Simulation summary

When the double Shockley stacking fault (6,2) on (0001) in SiC (P63mc) (4H polytype, Zhdanov numbers counted towards the Si face, under 2% compressive biaxial strain in the plane) is calculated with r²SCAN (remark: not checked against measurements), the fault energy per unit area is 20.9 mJ/m². When the T2-type planar fault (I3) lying on (0001) in hexagonal indium monoarsenide (InAs) (P6$_3$mc, #186) is calculated with HSE06 on r2SCAN geometries (remark: not checked against measurements), the fault energy per unit area is -27.6 mJ/m². When the (0001) intrinsic stacking fault with ...ABABCACA... stacking in hexagonal aluminium nitride (AlN) (P6$_3$mc, #186) (with 10×10²⁰ free electrons per cm³) is calculated with r²SCAN (remark: not checked against measurements), the fault energy per unit area is -37.2 mJ/m².